titanium aluminum nitride (TiAlN2) [No. 141], P hopping between interstitial positions, P displacing N from its lattice site at rest, top saddle point for migration within (001), 2 N + 1 Al neighbours, Al host atoms off their ideal sites by DFT-r2SCAN → shortest phosphorus-nitrogen distance 1.71 angstrom, shortest phosphorus-aluminum distance 2.05 angstrom, d(P–V_Al) with the vacancy at the nearest ideal Al site 1.15 angstrom, jump length of P 0.68 angstrom